Calculated properties

a-HfO2 with an OH site density of 6.7 sites/nm², reaction [C4H9S]* + HfCl4 → Cl* + [C4H9S]HfCl3 at a full inhibitor layer of butanethiol (bound by BuSH + OH* → C4H9S* + H2O; 3.3 per nm²), 1.19 nm² cell; r²SCAN+rVV10 (remark: not checked against measurements; from a constrained structure, not a true saddle; one patch of a glass that a learned potential made; the products lie above the transition state); ΔE‡ relative to the separated reactants -0.41 eV
InGaZnO4 (amorphous, low density, 5.53 g/cm³), O atom (bonded to 1 In, 1 Ga and 2 Zn; 3.13 Å from the defect) at an O vacancy (charge +2; the missing O was bonded to 3 In and 1 Zn; nearest metals In at 2.2 Å, In at 2.4 Å, In at 2.8 Å, In at 3.3 Å and Zn at 3.5 Å); r²SCAN (remark: not checked against measurements; a learned potential made the glass; includes a lasting rearrangement of the glass; without the cell's charged background, about 0.2 eV higher per unit of positive charge; with the core hole its sign may differ); initial-state oxygen 1s core-electron binding energy minus its mean value in the film without defects -0.14 eV; initial-state O 1s core-level binding energy shift relative to the same atom in the defect-free structure -0.14 eV